Calculated properties

ordered AlP₀.₂₅As₀.₇₅ (space group Amm2, #38), +2.25% biaxial strain parallel to (001), zero out-of-plane strain / GFN1-xTB (tight binding) / total energy per atom referenced to zero strain: 9.488 meV atom⁻¹ / half-trace of the in-plane stress tensor (compression negative): 2.979 GPa
La₂O₇Ti₂ (space group Cmc2₁, #36), [010] axis strained uniaxially by -2.4% / PBEsol / total energy per atom referenced to zero strain: 4.414 meV atom⁻¹ / σ_uniaxial (tensile > 0): -4.721 GPa